Cd4HgTe5 (space group Cm) / HSE06 / formation energy -0.53 eV/atom